When Al2RaBr8 (P2/c) is calculated with r2SCAN+rVV10, the layer thickness between outermost nuclei is 5.70 Å, the layer spacing in the crystal is 8.15 Å and the shortest contact between layers is 3.84 Å. When CrLiP2S6 (C2/c) is calculated with r2SCAN+rVV10, the layer thickness between outermost nuclei is 2.95 Å, the layer strain when freed is 0.0 %, the layer spacing in the crystal is 5.83 Å and the shortest contact between layers is 3.60 Å.